Calculations on PbSr₂Na₂O₅ (P-1) with DFT-r2SCAN yield a magnetic moment of 0.0 μB per atom.

Calculations on Cu₂NiBa₉Si₁₅ (P-62m) with DFT-r2SCAN yield a magnetic moment of 0.0 μB per atom.

With r2SCAN+rVV10, we obtain for SnICl (Pnma) a position of the strongest Raman peak of 90 cm⁻¹, a Raman scattering efficiency of the strongest peak above 50 cm⁻¹ of 2279.1 10⁻⁹ per cm and steradian, a total Raman scattering efficiency above 50 cm⁻¹ (excluding LO modes) of 7835.4 10⁻⁹ per cm and steradian, a contribution of the strongest Raman mode to the total peak area above 50 cm⁻¹ (without longitudinal optical modes) of 29 % and a highest zone-centre vibrational wavenumber excluding the longitudinal-optical (LO) shift of 223 cm⁻¹.

With a learned potential, harmonic, on a structure that the potential relaxed and DFT didn't, we obtain for Sr4SnW2O12 (R-3) a lowest zone-center optical phonon frequency (MLIP, imaginary shown as negative) of 74 cm⁻¹, a ML-potential frequency of the top Gamma-point phonon excluding the LO shift of 884 cm⁻¹, a lowest cell-doubling zone-boundary phonon frequency (MLIP, imaginary modes shown as negative) of 25 cm⁻¹, a MLIP minimum phonon frequency ω_min (negative if imaginary, otherwise 0) of 0 cm⁻¹, a maximum phonon frequency (machine-learning potential) of 885 cm⁻¹ and a ⟨ωph⟩ (ML potential) of 335 cm⁻¹.